Simulation summary

Within DFT-r2SCAN, Li6PbCd2O6 (R-3) (element: Li) is found to have a binding energy of the most easily removed Li atom of 2.31 eV, a deintercalation potential of the least strongly bound Li atom of 2.31 V, a partial atomic volume of the most easily extracted lithium atom of 2.8 Å3 and a ΔM_tot of the cell on removal of one Li atom of 1 Bohr magnetons.